orthorhombic V3C in Pnma, #62 / mBEEF (remark: doubtful: it includes the strain energy of another functional's geometry) / formation energy per atom -0.4 eV atom⁻¹